HLE16 run on BiAu₂LiCl₆ in R-3 finished: electron band mass = 1.01 m_e